Within CHGNet 0.3.0 (machine-learned potential), a 2D sheet of ZrSnSe2Te2 (uniaxially strained by +4.8% along a shortest lattice vector, transverse dimensions unchanged) is found to have an energy difference ΔE with respect to the unstrained lattice of 3.879 meV per atom and a uniaxial stress as force per unit width (positive for tension) of 0.461 N/m.